DFT results

1. gas-phase reaction Ti(NHMe)4 → TiH(NHMe)3 + HN=CH2: transition-state theory on ωB97M-V (remark: not checked against measurements; the saddle lies below the separated products) log10 of the high-pressure rate constant in s⁻¹ (200 °C) -8.4, log10 of the high-pressure rate constant in s⁻¹ (300 °C) -4.8, log10 of the high-pressure rate constant in s⁻¹ (400 °C) -2.2